{"compound": "IGZO (InGaZnO4)", "space_group": "P2/m", "system": "Al-Mg pair (AlGa–MgZn), Ga and Zn ordered in rows, charge 0, atom: O with 1 Al at 1.80 Å, 1 Mg at 1.97 Å, 1 Zn at 1.98 Å and 1 Ga at 2.19 Å, 1.8 Å from the defect", "method": "r²SCAN", "ground-state Bader charge of O [e]": -1.52, "change in O Bader charge relative to the perfect crystal [e]": -0.22}
{"compound": "amorphous Al2O3 surface with OH at an areal density of 7.2 nm⁻²", "system": "surface O atom (bonded to 3 Al; 3.0 Å below the adsorbate-free surface's top heavy atom) beside reacted HBr (split into Br (with no bond to the surface) and H (on O)), adsorbed at an areal density of 0.90/nm²", "method": "r2SCAN on r2SCAN+rVV10 geometries", "remark": "one small patch, and a learned potential made the glass; the surface is metastable, as it has a lower form; other products may be lower", "Bader charge on O in the ground state [e]": -1.66, "final-state partial charge on O from Bader analysis, including the charge of the core hole [e]": -0.93}
{"compound": "HfO2(-111) (monoclinic, hydroxylated, 2.3 terminal OH nm⁻² + 2.3 bridging OH nm⁻²)", "system": "surface O atom (bonded to 3 Hf, and to Hf of the adsorbate; 1.3 Å below the adsorbate-free surface's top heavy atom) beside reacted HfI4 (split into HfI3 (on Hf and O) and I (on Hf)), adsorbed at an areal density of 0.76/nm²", "method": "r2SCAN on r2SCAN+rVV10 geometries", "remark": "other products may be lower", "Bader charge on O in the ground state [e]": -1.33, "final-state partial charge on O from Bader analysis, including the charge of the core hole [e]": -0.82}
{"compound": "H-terminated Si(100)-(2×1) (one H per dimer atom)", "system": "O atom (in ClMoO2; bonded to Mo; one of 2 alike) of the adsorbed product of the step Si-H* + MoO2Cl2 → Si-MoO2Cl* + HCl, adsorbed at an areal density of 0.85/nm²", "method": "r2SCAN on r2SCAN+rVV10 geometries", "remark": "the product may have lower forms; less sure, as electrons probably drifted into a level that the hole pulls down", "final-state partial charge on O from Bader analysis, including the charge of the core hole [e]": -0.58, "Bader electron gain ΔN of the adsorbate in response to core ionization (overestimates the transferred charge)": 0.61}
{"compound": "alpha-quartz silica", "system": "B-Na pair (B_{Si}–Na_{i}), charge state 0", "method": "r²SCAN", "q_Bader(O) for one atom 3.3 Å from the defect center [e]": -1.64, "q_Bader(Si) for one atom 3.3 Å from the defect center [e]": 3.26, "q_Bader(O) for one atom 3.5 Å from the defect center [e]": -1.64, "average net Bader charge of 2 silicon atoms at a distance of 3.8 Å from the defect centre [e]": 3.25, "q_Bader(Si) for one atom 4.1 Å from the defect center [e]": 3.25}
{"compound": "Ru(0001), with a quarter layer of O in hcp hollows (2×2)", "system": "surface O atom (bonded to Ru, and to Si of the adsorbate; 0.9 Å above the adsorbate-free surface's top heavy atom) beside reacted SiH3(NiPr2) (split into C6H14NSi (on O and Ru) and 3 × H (on Ru)), coverage 0.99 per nm²", "method": "r2SCAN on r2SCAN+rVV10 geometries", "remark": "other products may be lower", "Bader charge on O in the ground state [e]": -1.34, "final-state partial charge on O from Bader analysis, including the charge of the core hole [e]": -0.86}
{"compound": "β-gallium oxide", "system": "Si-O pair (Si_{Ga}–O_{i}), charge +1, on the Ga site with 4 O at 1.84 to 1.87 Å and the O site with 3 Ga at 1.84 to 1.94 Å, atom: O with 1 O at 1.44 Å and 1 Si at 1.65 Å, part of the defect", "method": "r²SCAN", "ground-state Bader charge of O [e]": -0.83}
{"compound": "Mo(110)-(2×1)-O (θ = 1/2, 3-fold hollow sites)", "system": "surface O atom (bonded to 3 Mo, and to Si of the adsorbate; 0.3 Å above the adsorbate-free surface's top heavy atom) beside reacted SiMe3(OMe) (split into C3H9Si (on O) and CH3O (on Mo)), adsorbed at an areal density of 0.89/nm²", "method": "r2SCAN on r2SCAN+rVV10 geometries", "remark": "other products may be lower", "Bader charge on O in the ground state [e]": -1.43, "final-state partial charge on O from Bader analysis, including the charge of the core hole [e]": -0.91}
{"compound": "monoclinic ZrO2", "space_group": "P21/c", "system": "F on O's site next to Si on Zr's site, charge +1, on the O site with 3 Zr at 2.05 to 2.16 Å", "method": "r²SCAN", "Bader charge of one O atom 3.8 Å from the defect center (lower value of the 2 types at that distance) [e]": -1.36, "O Bader charge averaged over 2 atoms of the type with the higher signed value among 2 types 3.8 Å from the defect center [e]": -1.30, "q_Bader(Zr) for one atom 3.9 Å from the defect center [e]": 2.67, "q_Bader(O) for one atom 4.2 Å from the defect center [e]": -1.35}